Calculated properties

Calculations on orthorhombic AsBiGaIn (#25) with RPBE (remark: without LO-TO splitting) yield a highest Γ-point phonon frequency of 197 1/cm.
Calculations on tetragonal HfO5W (#107) with r2SCAN+D3(BJ) (remark: doubtful) yield a mh* (harmonic average over directions) of 1.615 m0.
With PBE, we obtain for TaGa (P4/mmm) a heat of formation of -0.10 eV per atom.
With LDA, we obtain for HfTi2 (C2/m) (+2.4% uniaxial strain along [001]) a density of states within about 0.2 eV of the Fermi energy of 1.168 states/eV per atom.